First-principles data

According to r2SCAN meta-GGA, grain-boundary Ni in bcc Mo, S3 (112)[1-10] symmetric tilt boundary (one solute atom per 0.73 nm²) (remark: only its sign was checked against measurements) has a change in Griffith work of interfacial separation per solute atom (Rice-Wang, negative if embrittling), solute at the energetically preferred site on either fracture surface of -0.62 eV and an areal change in separation energy caused by the solute, for the most favorable site on either fracture surface of -0.14 J/m². According to r2SCAN meta-GGA, interstitial N at the coincidence interface of Al-terminated θ-CuAl2(001) with Ti(0001) (one solute atom per 1.08 nm², matched at 3:15 surface cells, rotated by 15°, Ti strained by 0.1% and -3.6%) (remark: this method missed its lab check; an idealized interface, with no sites tried inside the Ti; the partner has distorted; the host has moments that may be an artifact; the interface was relaxed in a higher electronic state; may not be fully relaxed; the conductor would break within itself first) has a Rice-Wang change in work of separation per solute atom, solute on the CuAl2 fracture surface (negative if embrittling) of 1.78 eV and a solute effect on work of separation, ΔW_sep per unit area, solute on the CuAl2 cleavage surface of 0.26 J/m². According to RPBE, As substituting for Si at the coincidence interface of C54 TiSi2(001) with Si-terminated 3C-SiC(111) (one solute atom per 0.59 nm², matched at 3:7 surface cells, rotated by 10.7°, SiC strained by 1.6% and 1%, with a the shortest axis and c the longest) (remark: the same calculation in r2SCAN missed its lab check; an idealized interface, with no sites tried inside the SiC) has a Rice-Wang change in work of separation per solute atom, solute on the TiSi2 fracture surface (negative if embrittling) of -0.76 eV. According to DFT (PBEsol), Mo-for-Si substitution at the Σ11 (113)[1-10] symmetric tilt grain boundary in cubic fluorite-type CoSi2 (one solute atom per 0.94 nm²) (remark: not checked against measurements; the fracture surfaces are metastable) has a change in ideal work of separation per segregant atom, Rice-Wang thermodynamic model, segregant remaining at its as-fractured site (negative if embrittling) of 0.55 eV.